Calculated properties

DFT-LDA predicts that TiFe2Sn (Fm-3m) (same cell size and shape as TiRu2Sn) (remark: doubtful) has a lowest zone-centre optic mode frequency (negative when imaginary) of 172.8 1/cm. PET-OMAD-S (machine-learned potential) gives ordered AlP0.5As0.5 (Pmn21) a lowest zone-centre optic mode frequency (negative when imaginary) of 82.01 1/cm, an orientation-averaged phonon thermal conductivity at 300 K of 35.73 W/(m K) and a direction-averaged lattice contribution to the thermal conductivity at 300 K with every element isotopically pure of 35.73 W/(m K). PET-OMat-S+D3(BJ) (machine-learned potential) gives β-MoSi2 ((10-10) in-plane biaxial strain of -2.4%) a lowest zone-centre optic mode frequency (negative when imaginary) of 189.3 1/cm. MACE-MPA-0 (machine-learned potential) predicts that TiRhCuGa (F-43m) (same cell size and shape as TiRhCuSn) has a lowest zone-centre optic mode frequency (negative when imaginary) of 70.36 1/cm. HSE gives Ni2PdSn (P63/mmc) a lowest zone-centre optic mode frequency (negative when imaginary) of 76.33 1/cm. GGA-PBEsol predicts that RhPt2Zn4 (I4/mmm) has a lowest zone-centre optic mode frequency (negative when imaginary) of 29.65 1/cm, a basal-plane resistivity due to electron-phonon scattering at 300 K of 13.11 μΩ-cm, a 300 K lattice-scattering resistivity along c of 4.880 μΩ-cm, an e-ph coupling constant of 0.247 and an electron mean free path (EMFP) at 300 K of 17.05 nm. r²SCAN gives ThNBr (P4/nmm) (ε_biax = -1.5% in the (001) plane, all other strains zero) a lowest zone-centre optic mode frequency (negative when imaginary) of 78.45 1/cm. GGA-PBEsol predicts that Au4In7Sn (P-43m) has a lowest zone-centre optic mode frequency (negative when imaginary) of 53.11 1/cm. PET-OMat-S (machine-learned potential) predicts that GaB2 (P6/mmm) (same cell size and shape as AlB2) has a lowest zone-centre optic mode frequency (negative when imaginary) of 172.1 1/cm. GGA-PBEsol predicts that InGa4P3As2 (I-4m2) has a lowest zone-centre optic mode frequency (negative when imaginary) of 47.62 1/cm. r²SCAN gives MgBe5S2Te4 (P3m1) a lowest zone-centre optic mode frequency (negative when imaginary) of 32.48 1/cm. PET-OMAD-S (machine-learned potential) predicts that Hf2V3Pt (R-3m) (uniaxially strained by +1.5% along [0001], zero transverse strain) has a lowest zone-centre optic mode frequency (negative when imaginary) of 103.3 1/cm.